crystal; symmetry; functional; atomic volume [Å3/atom]
TiCrSi4; P2, #3; DFT (r2SCAN); 13
NbTe3; Cmcm, #63; optB86b-vdW; 26
CuMg2AlTe4; I-42m, #121; DFT (r2SCAN); 30
Ba2CuScO4; P4/mmm, #123; DFT (r2SCAN); 17